First-principles data

We ran HSE06 hybrid DFT on Mg4TaO5 [I4/m] (remark: without LO-TO splitting) and found that its highest phonon wavenumber at q = 0 (without LO–TO splitting) is 538 1/cm.
We ran PET-OMat-S (machine-learned potential) on CuAl3As2Se2 [P-4m2] (remark: without LO-TO splitting) and found that its highest phonon wavenumber at q = 0 (without LO–TO splitting) is 386 1/cm.
We ran SevenNet-l3i5+D3(BJ) (machine-learned potential) on ScSeF [C2/m] (remark: without LO-TO splitting) and found that its highest phonon wavenumber at q = 0 (without LO–TO splitting) is 320 1/cm.
When Mg₄Bi₂O [I4/mmm] is calculated with MACE-MPA-0 (machine-learned potential) (remark: without LO-TO splitting), the highest phonon wavenumber at q = 0 (without LO–TO splitting) is 384 1/cm.
When alpha-Al₄SiC₄ ([11̄00] axis strained uniaxially by +1%) is calculated with HSE06 hybrid DFT (remark: without LO-TO splitting), the highest phonon wavenumber at q = 0 (without LO–TO splitting) is 929 1/cm.
We ran PET-OMat-S (machine-learned potential) on LaBi₄AgS₈ [R3m] (lattice fixed to that of LaIn₄AgS₈) (remark: without LO-TO splitting) and found that its highest phonon wavenumber at q = 0 (without LO–TO splitting) is 357 1/cm.
When BaCu2Se2 [P-3m1] is calculated with DFT (PBEsol) (remark: without LO-TO splitting), the highest phonon wavenumber at q = 0 (without LO–TO splitting) is 188 1/cm.
When Sr₂CuInO₃S [P4/nmm] is calculated with MACE-MPA-0 (machine-learned potential) (remark: without LO-TO splitting), the highest phonon wavenumber at q = 0 (without LO–TO splitting) is 606 1/cm.
When palladium silicide [Fm3̄m] is calculated with MACE-MPA-0 (machine-learned potential) (remark: without LO-TO splitting), the highest phonon wavenumber at q = 0 (without LO–TO splitting) is 293 1/cm.
We ran HSE06 hybrid DFT on ordered Rb₀.₅Na₀.₅Mg₀.₂₅Zn₀.₇₅As [Fmm2] (at 1.5 GPa) (remark: without LO-TO splitting) and found that its highest phonon wavenumber at q = 0 (without LO–TO splitting) is 310 1/cm.
We ran DFT (PBEsol) on Sr₂EuAl [P4mm] (remark: without LO-TO splitting) and found that its highest phonon wavenumber at q = 0 (without LO–TO splitting) is 193 1/cm.
We ran DFT (PBEsol) on Ti₂Cd [I4/mmm] (lattice fixed to that of Ti₂Ir) (remark: without LO-TO splitting) and found that its highest phonon wavenumber at q = 0 (without LO–TO splitting) is 340 1/cm.